formula	symmetry	functional	result
TiRu2IrO8	P2/m	PBE	Ru–neighbour distance averaged over the 6 closest atoms 1.984 angstrom
HfTaRu$_2$O$_8$	C2/m	r2SCAN	Ru–neighbour distance averaged over the 6 closest atoms 2.019 angstrom
OsRuP$_4$	P2$_1$/c	PBEsol	Ru–neighbour distance averaged over the 6 closest atoms 2.357 angstrom; Os–neighbour distance averaged over the 6 closest atoms 2.360 angstrom
Nb$_2$RuWO$_8$	P$\bar{1}$	PBE	Ru–neighbour distance averaged over the 6 closest atoms 2.085 angstrom